DFT results

IrRuO4 (space group Cmmm, orthorhombic) was studied in HSE06, where its V/N equals 10.3 Å³ per atom.
Al3GaN3P (space group Amm2, orthorhombic) (-1% uniaxial strain parallel to [010]) was studied in PBEsol, where its V/N equals 12.7 Å³ per atom.
Within HSE06, ordered In0.25Al0.5Ga0.25As0.5Sb0.5 (space group Pm, monoclinic) is found to have a V/N of 27.3 Å³ per atom.
Within r2SCAN+rVV10+SOC, ordered In0.5Ga0.5P0.25As0.75 (space group P3m1, trigonal) is found to have a V/N of 24.6 Å³ per atom.